{"formula": "Nb9 O40 Sc10 Ta1", "sg": "C2, No. 5", "xc": "DFT (r2SCAN)", "modulus of rigidity (G) [GPa]": 94, "elastic modulus [GPa]": 244}
{"formula": "Al1 Ir2 Ti1", "sg": "I4/mmm, No. 139", "xc": "DFT (r2SCAN)", "volume [A^3/atom]": 14}
{"formula": "Br6 Sn1 Tl2", "sg": "Fm-3m, No. 225", "xc": "hybrid DFT (HSE06)", "theoretical band gap [eV]": 2.2}
{"formula": "3R-tungsten disulfide", "sg": "R3m, No. 160", "xc": "rev-vdW-DF2", "crystallographic density D_x [g/cm3]": 7.62, "E_compound − E_competing phases [meV atom⁻¹]": -892, "expt.": "density = 7.73 g/cm³ (3R)"}
{"formula": "SrMg2F6", "sg": "Pnma", "xc": "DFT (r2SCAN)", "volume [A^3/atom]": 13}
{"formula": "Co1 Fe1 O4 V1", "sg": "P4₁, No. 76", "xc": "r²SCAN+U", "theoretical E_g^dir [eV]": 1.17}
{"formula": "Mo1 O4 Ta1", "sg": "P2/c, No. 13", "xc": "r²SCAN+U", "modulus of rigidity (G) [GPa]": 76, "elastic modulus [GPa]": 204}
{"formula": "Pb1 Pt2 S3", "sg": "P4₁2₁2, No. 92", "case": "(100) face", "xc": "DFT (r2SCAN)", "remark": "perhaps lowered by a distortion", "surface energy γ [J m⁻²]": 0.7}
{"formula": "As4 Cd2 Ge1 Si1", "sg": "I-4, No. 82", "xc": "G₀W₀@r²SCAN (with r²SCAN's spin-orbit coupling added)", "minimum vertical band gap from one-shot GW with spin-orbit coupling [eV]": 0.98, "theoretical minimum direct gap minus fundamental gap from G0W0 with spin-orbit coupling [eV]": 0.00}
{"formula": "Mo1 O6 V3", "sg": "R3, No. 146", "xc": "r²SCAN+U", "modulus of rigidity (G) [GPa]": 62, "elastic modulus [GPa]": 170}
{"formula": "Ge2Te3", "sg": "R-3m", "case": "(0001) surface", "xc": "DFT (r2SCAN)", "surface energy γ [J m⁻²]": 0.1}
{"formula": "B7 C13 Ca3", "sg": "Pmm2, No. 25", "case": "spin-orbit: if heavy", "xc": "isotropic Eliashberg theory in r²SCAN", "superconducting critical temperature T_c from the isotropic Eliashberg equations [K]": 31.1}